DFT results

| Crystal | Space group | System | Functional | Remark | Result |
|---|---|---|---|---|---|
| SiC | No. 44 | at 10 gigapascals | MEAM (force field) | - | lowest ω_opt(Γ) (< 0 if imaginary) 145.2 cm⁻¹ |
| Zn2PtZr | No. 216 | - | DFT (PBEsol) | - | lowest ω_opt(Γ) (< 0 if imaginary) 110.2 cm⁻¹ |
| KH2I | Pmmn | - | r2SCAN+D3(BJ) | doubtful | lowest ω_opt(Γ) (< 0 if imaginary) -189.8 cm⁻¹ |
| PtMo2Ti3 | No. 123 | at 2 gigapascals | EAM (force field) | - | lowest ω_opt(Γ) (< 0 if imaginary) 94.41 cm⁻¹ |
| Al3N2P | No. 156 | shear strain of +4.5% between the [0001] and [11-20] directions | r2SCAN meta-GGA | - | lowest ω_opt(Γ) (< 0 if imaginary) 68.42 cm⁻¹ |
| ordered Cd0.6Zn0.4Te | No. 119 | - | DFT (PBEsol) | - | lowest ω_opt(Γ) (< 0 if imaginary) 30.52 cm⁻¹ |
| HgAg2SiSe3Te | No. 8 | biaxial ε_∥ = +0.75%, (001) plane | r2SCAN meta-GGA | - | lowest ω_opt(Γ) (< 0 if imaginary) 11.12 cm⁻¹ |
| HgP2 | No. 33 | uniaxial [001] strain of +0.75% | DFT (PBEsol) | - | lowest ω_opt(Γ) (< 0 if imaginary) 41.75 cm⁻¹; ⟨ε_∞⟩ 13.22; long-wavelength index of refraction (isotropic average) 3.636 |
| GaNi8 | No. 139 | - | PET-OMat-S (machine-learned potential) | - | lowest ω_opt(Γ) (< 0 if imaginary) 161.4 cm⁻¹ |
| ZrSrP2O8 | No. 12 | - | HSE06 hybrid DFT | - | lowest ω_opt(Γ) (< 0 if imaginary) -27.53 cm⁻¹ |
| Zr2MoC | P-6m2 | - | DFT (PBEsol) | - | lowest ω_opt(Γ) (< 0 if imaginary) -48.39 cm⁻¹ |
| CuAgBa2 | No. 160 | biaxially strained by -3% in the (11-20) plane, cell otherwise fixed | MACE-MPA-0 (machine-learned potential) | - | lowest ω_opt(Γ) (< 0 if imaginary) 51.49 cm⁻¹ |
| FeLa2KO6 | No. 148 | - | DFT (PBEsol) | - | lowest ω_opt(Γ) (< 0 if imaginary) 125.5 cm⁻¹ |
| Ti6Zr3CN2 | No. 12 | biaxially strained by +2.4% in the (001) plane, cell otherwise fixed | PET-MAD-S 1.6 (machine-learned potential) | - | lowest ω_opt(Γ) (< 0 if imaginary) 124.5 cm⁻¹ |
| Pt2Mo-type VNi2 | Immm | - | HSE12s | - | lowest ω_opt(Γ) (< 0 if imaginary) 175.7 cm⁻¹ |
| SnAuAs | No. 160 | - | DFT (PBEsol) | - | lowest ω_opt(Γ) (< 0 if imaginary) 53.63 cm⁻¹ |
| SrCa4O5 | C2/m | +0.8% biaxial strain in the (001) plane | DFT (PBEsol) | - | lowest ω_opt(Γ) (< 0 if imaginary) 128.2 cm⁻¹; ⟨ε_∞⟩ 3.861; long-wavelength index of refraction (isotropic average) 1.965 |
| PbGaIO6 | No. 149 | biaxial ε_∥ = +0.5%, (0001) plane | r2SCAN meta-GGA | - | lowest ω_opt(Γ) (< 0 if imaginary) 78.35 cm⁻¹; ⟨ε_∞⟩ 4.146; long-wavelength index of refraction (isotropic average) 2.036 |
| FeV3Nb2 | No. 166 | biaxial ε_∥ = +1.5%, (0001) plane | r2SCAN meta-GGA | - | lowest ω_opt(Γ) (< 0 if imaginary) 129.7 cm⁻¹ |
| PtNiMo2Ti8 | No. 139 | biaxial ε_∥ = -1.5%, (100) plane | DFT (PBEsol) | - | lowest ω_opt(Γ) (< 0 if imaginary) 46.37 cm⁻¹ |
| Cu3NiAl8 | Pm-3m | on the lattice of NiPt3Al8 | HSE06 hybrid DFT | - | lowest ω_opt(Γ) (< 0 if imaginary) 146.7 cm⁻¹ |
| CoMo2Ta3 | No. 123 | - | HSE12 | - | lowest ω_opt(Γ) (< 0 if imaginary) 59.81 cm⁻¹ |
| AlY2Si2 | No. 71 | biaxial ε_∥ = +1%, (001) plane | HISS | - | lowest ω_opt(Γ) (< 0 if imaginary) 143.6 cm⁻¹ |
| InGeCrF6 | P3 | -1.5% uniaxial strain along [11-20] | rVV10 | - | lowest ω_opt(Γ) (< 0 if imaginary) 53.25 cm⁻¹ |